First-principles data

[PET-OMat-S+D3(BJ) (machine-learned potential)] HfSn3SSe7 (P3m1), tellurium substituting for selenium (site 4 of 7), substituted fraction x = 1/21: substitution energy E_sub = 0.56 eV
[DFT-LDA] Cd4ZnSSe4(11-20) slab (R3m), 4.2 Å slab (remark: doubtful: it includes the strain energy of another functional's geometry): γ_surf = 0.37 J/m²
[HSE06 hybrid DFT] Co3PdNi6 (P21/m) (remark: doubtful: it includes the strain energy of another functional's geometry): E_f = -0.08 eV atom⁻¹
[HLE17] intermetallic Mg3Zn8Ga (Cm), neutral boron at an interstitial site, supercell of 36 atoms: density of electronic states g(E) within roughly 0.4 eV on either side of the Fermi level = 0.283 states/eV per atom
[r2SCAN meta-GGA] intermetallic La3Ni8Sn (Cm), neutral vacant nickel site (site 4 of 4), supercell of 36 atoms: mean outward NN displacement Δr around the defect = 0.002 angstrom, largest displacement of a host atom = 0.499 angstrom
[optB88-vdW] Hf6CN (P-31c), neutral carbon interstitial, 32-atom supercell, referenced to the pure elements (remark: doubtful: it includes the strain energy of another functional's geometry): E_f = -1.89 eV
[r2SCAN meta-GGA] thallium mercury chloride TlHgCl3 (Pnma): atomic volume = 28.5 A^3/atom
[r2SCAN meta-GGA] intermetallic TaNb2Mo5 (I4/mmm), neutral vacant molybdenum site (next to 2 Mo, 4 Nb and 2 Ta), supercell of 32 atoms: mean outward NN displacement Δr around the defect = -0.022 angstrom, largest displacement of a host atom = 0.079 angstrom
[PET-OMAD-S (machine-learned potential)] ZrSiP2 (P1), arsenic substituting for phosphorus (next to 1 Si), substituted fraction x = 1/14: substitution energy E_sub = 0.43 eV
[HSE06 hybrid DFT] yttrium rhodium nickel boride YRh2NiB (P2/m), carbon substituting for boron, substituted fraction x = 1/6: substitution energy E_sub = 1.84 eV
[PET-OMat-S (machine-learned potential)] MgRhZn (I4/mmm): E_f = -0.33 eV atom⁻¹
[DFT (PBEsol)] orthorhombic-II HfO2, rhenium substituting for hafnium, substituted fraction x = 1/8: cell spin magnetic moment = 3 Bohr magnetons